DFT results

rev-vdW-DF2 predicts that Al-terminated Al3Ti(110) with one Ti atom 1.3 Å below the surface replaced by Nb has a height of Nb above the clean surface's top atoms of -1.28 Å, a displacement of Nb from the lattice site of 0.03 Å, a distance from Nb to the nearest Al of 2.71 Å, a Bader charge of Nb of -0.27 e and a largest displacement of a host atom of 0.03 Å.